DFT results

With DFT-PBEsol, we obtain for 2-atom Pt cluster on the clean buckled-dimer Si(100)-p(2×2) surface (lowest form found, including any reaction with the surface) (remark: the same calculation in r2SCAN+rVV10 missed its lab check; an atom lies within the surface; it reacts with the surface, and a lower structure may well be missing; the program warned about an electronic state) a per-atom atomisation energy of the adsorbed cluster into gas-phase atoms, leaving the clean slab of 6.91 eV. Calculations on Sb_4 cluster on Ru(0001) fully covered with H occupying the fcc hollow sites (lowest form found, unreacted with the surface) with DFT-PBEsol (remark: the same calculation in r2SCAN+rVV10 missed its lab check) yield a per-atom atomisation energy of the adsorbed cluster into gas-phase atoms, leaving the clean slab of 3.62 eV and a dissociation energy into adsorbed 2-atom and 2-atom clusters of -0.33 eV. With HSE06+D3(BJ)//r2SCAN+rVV10, we obtain for Ni_6/ZnO(10-10) (wurtzite, bare surface) (lowest form found, unreacted with the surface) (remark: the same calculation in r2SCAN+rVV10 missed its lab check) a per-atom atomisation energy of the adsorbed cluster into gas-phase atoms, leaving the clean slab of 2.81 eV and a dissociation energy into adsorbed 4-atom and 2-atom clusters of 1.21 eV. Calculations on 4-atom Sn cluster on the Ir(111) surface (lowest form found, unreacted with the surface) with DFT-PBEsol (remark: the same calculation in r2SCAN+rVV10 missed its lab check; the program warned about an electronic state) yield a per-atom atomisation energy of the adsorbed cluster into gas-phase atoms, leaving the clean slab of 5.01 eV. With RPBE, we obtain for Mn_3 on F-terminated TiN(111), F filling every site of the next N layer (lowest form found, unreacted with the surface) (remark: the same calculation in r2SCAN+rVV10 missed its lab check; rests on an intact structure that is metastable against reacting with the surface; an idealized termination) a per-atom atomisation energy of the adsorbed cluster into gas-phase atoms, leaving the clean slab of 0.79 eV. Calculations on an adsorbed tin cluster of 5 atoms on clean TaC(100) (lowest form found, unreacted with the surface) with DFT-PBEsol (remark: the same calculation in r2SCAN+rVV10 missed its lab check; a larger cell may hold a lower, longer shape; the program warned about an electronic state) yield a per-atom atomisation energy of the adsorbed cluster into gas-phase atoms, leaving the clean slab of 3.86 eV. Calculations on Sn2 cluster on freestanding monolayer MoS2 with one in 16 top S atoms missing (lowest form found, unreacted with the surface) with DFT-PBEsol (remark: the same calculation in r2SCAN+rVV10 missed its lab check; the program warned about an electronic state; the flat form isn't level) yield a per-atom atomisation energy of the adsorbed cluster into gas-phase atoms, leaving the clean slab of 3.40 eV. Calculations on a 2-atom Sn cluster on bare Ge(100), with buckled dimers (p(2×2)) (lowest form found, unreacted with the surface) with rev-vdW-DF2 (remark: the same calculation in r2SCAN+rVV10 missed its lab check; the program warned about an electronic state) yield a per-atom atomisation energy of the adsorbed cluster into gas-phase atoms, leaving the clean slab of 3.36 eV.